Q: What does DFT (r2SCAN) give for intermetallic SrCdAg5 [No. 119]?
A: The ρ is 8.413 g/cc, the average nearest-neighbour interatomic distance is 2.843 angstrom, the cell length a is 7.255 angstrom, the cell parameter along the c axis is 5.545 angstrom and the average of the 10 shortest interatomic distances from the Cd site is 2.934 angstrom.

Q: What does DFT (r2SCAN) give for LaFeIrSi2 (lanthanum iron iridium silicide) [No. 119]?
A: The ρ is 8.635 g/cc, the average nearest-neighbour interatomic distance is 2.521 angstrom, the cell length a is 4.100 angstrom, the cell parameter along the c axis is 10.14 angstrom and the average of the 4 shortest interatomic distances from the Ir site is 2.347 angstrom.

Task: estimate the DFT (r2SCAN) result for intermetallic La2Ag3Al [No. 8].
Answer: ρ 7.175 g/cc, average nearest-neighbour interatomic distance 2.877 angstrom, cell length a 10.86 angstrom, lattice parameter b 4.736 angstrom, cell parameter along the c axis 7.523 angstrom and β angle of the conventional unit cell 131.3 °

Task: estimate the DFT (r2SCAN) result for B3 C1 Nb3 Ta1 [No. 8].
Answer: ρ 9.398 g/cc, average nearest-neighbour interatomic distance 2.119 angstrom, cell length a 6.567 angstrom, lattice parameter b 6.254 angstrom, cell parameter along the c axis 4.638 angstrom and β angle of the conventional unit cell 110.7 °